Simulation summary

* gas-phase dissociative electron attachment e⁻ + InMe2(hfac) → InMe(hfac)⁻ + CH3, hfac: hexafluoroacetylacetonato: PBE0-D3(BJ)//ωB97X-D3(BJ) (remark: not checked against measurements) reaction threshold energy from thermochemistry at 0 K 0.49 eV
* pair of neutral Na and Pb atoms in vacuum, lowest state found, referenced to the free atoms: scalar-relativistic PBE0 (remark: not checked against measurements; lacks spin-orbit coupling, which matters here) two-body interaction energy at 2.6 Å separation -0.882 eV